| crystal | case | method | spin population (Hirshfeld) of each fluorine atom | Hirshfeld spin population on the dimethyl ether ligand |
|---|---|---|---|---|
| gaseous WOF4(OMe2)⁻ | doublet, anion of: (dimethyl ether)tetrafluorooxotungsten | ωB97X-D3(BJ) | 0.05 | 0.00 |